DFT results

| Compound | System | Method | Remark | Result |
|---|---|---|---|---|
| Si0.5Ge0.5(100) (2×1) reconstruction with one H on each atom of the dimers | etch step Cl2(g) → Cl (on a further Ge) + Cl (on a further Si), with the surface's Si-Ge parted (the first reaction of Cl2 near the Si-Ge dimer bond of (*Ge)2(*GeH)SiH), one Ge at the site coordinated before the step to H at 1.54 Å and Si at 2.40, 2.41 and 2.44 Å, 1.22 nm² simulation cell | HSE06-D3(BJ)//r2SCAN+rVV10 | not checked against measurements; one random arrangement of the alloy | reactant adsorption energy before reaction (negative means binding) -0.24 eV; ΔE_rxn (separated reactants → product) -3.27 eV |
| fluorinated β-Ga2O3(010), with 2.9 terminal F and 8.7 bridging F per nm² | etch step *GaF3 + HF(g) → *GaF3-F + H (on 1 O) (HF splitting its H-F bond), 1.37 nm² cell | HSE06-D3(BJ)//r2SCAN+rVV10 | not checked against measurements; the surface is metastable, as it has a lower form | E_ads of the reactant (negative if bound) -1.18 eV; ΔE (separated reactants → product) -0.79 eV |
| (0001)-oriented α-quartz (SiO2) with 9.7 × 10¹⁴ geminal surface hydroxyls per cm² | etch step (*O)Si(OH)3 + H2O(g) → *OH + Si(OH)4(g) (H2O breaking the last Si-O back bond, with a neighbouring group of the surface as the proton's relay; once the site has reacted with 1 H2O), 1.44 nm² surface cell | HSE06-D3(BJ)//r2SCAN+rVV10 with a ωB97M-V cluster correction | not checked against measurements | E_ads of the reactant (negative if bound) -0.60 eV; net energy change from isolated reactants to isolated products 0.84 eV; final-state energy relative to the separated reactants (products still adsorbed) -0.18 eV; desorption energy E_des of the volatile product 1.03 eV |
| a-Si3N4 with coverages of 4.3 nm⁻² for F and 4.3 nm⁻² for NH | etch step (*N)SiF3 + HF(g) → *NH + SiF4(g) (HF breaking the last Si-N back bond; once the site has reacted with 2 HF), reacting Si initially has nearest neighbors F at 1.57, 1.58 and 1.58 Å and N at 1.67 Å and loses its bond to the one at 1.67 Å, 1.16 nm² cell | HSE06-D3(BJ)//r2SCAN+rVV10 | not checked against measurements; one patch of a glass that a learned potential made; one site of one small amorphous model; the surface is metastable, as it has a lower form | E_ads of the reactant (negative if bound) -0.28 eV |